Calculated properties

Ga2GeTe (I-42d); r²SCAN + spin-orbit coupling (remark: The undoped crystal's own electrons and holes change the coefficient by 10 μV/K or more up to 10¹⁸ per cm³ at 900 K, and the second set's often at heavier doping and lower temperature too. Those values hang on the gap, and on giving electrons and holes the same relaxation time. r2SCAN usually makes a gap too narrow. HSE06 gives these bands a gap of 1.00 eV); intrinsic a-axis conductivity normalised by the relaxation time τ at 600 K: 0.0059 ×10¹⁸ per Ω m s; intrinsic a-axis conductivity normalised by the relaxation time τ at 900 K: 0.11 ×10¹⁸ per Ω m s; relaxation-time-normalized electrical conductivity of the undoped crystal parallel to the c axis at 600 K: 0.0054 ×10¹⁸ per Ω m s; relaxation-time-normalized electrical conductivity of the undoped crystal parallel to the c axis at 900 K: 0.10 ×10¹⁸ per Ω m s
Hf2TiPd4As4 (Pm); HSE06 + spin-orbit coupling; S (undoped, 300 K): 2 μV/K; S (undoped, 600 K): 9 μV/K; S (undoped, 900 K): 14 μV/K
Li2CuW2O8 (P-1), T = 300 K; DFT (r2SCAN); cubic anharmonic force as a percentage of the harmonic force at classical thermal displacements: 15; four-phonon percentage of the total scattering rate of heat-carrying phonons: 12; tunnelling contribution as a percentage of thermal conductivity: 8
CaBi2O4 (Fdd2); DFT (r2SCAN) (remark: has imaginary modes); most imaginary phonon frequency: -116 cm-1; largest phonon frequency in the Brillouin zone: 581 cm-1; ωLO,max at Γ: 580 cm-1